Calculated properties

RuPd$_8$ [I4/mmm] was studied in r²SCAN, where its mean atoms-in-molecules (AIM) basin volume for Ru equals 14.4 Å³ and its mean atoms-in-molecules (AIM) basin volume for Pd equals 15.0 Å³.
BaIrP [Cmce] was studied in r²SCAN, where its mean atoms-in-molecules (AIM) basin volume for Ba equals 27.2 Å³, its mean atoms-in-molecules (AIM) basin volume for Ir equals 25.9 Å³ and its mean atoms-in-molecules (AIM) basin volume for P equals 21.2 Å³.
Within r²SCAN, ScRu2Al [Imm2] is found to have a mean atoms-in-molecules (AIM) basin volume for Sc of 9.7 Å³, a mean atoms-in-molecules (AIM) basin volume for Ru of 21.1 Å³ and a mean atoms-in-molecules (AIM) basin volume for Al of 8.0 Å³.
La$_2$Pd$_3$ZnSi$_4$ [P-4m2] was studied in r²SCAN, where its mean atoms-in-molecules (AIM) basin volume for La equals 20.9 Å³, its mean atoms-in-molecules (AIM) basin volume for Pd equals 20.5 Å³, its mean atoms-in-molecules (AIM) basin volume for Zn equals 14.8 Å³ and its mean atoms-in-molecules (AIM) basin volume for Si equals 16.4 Å³.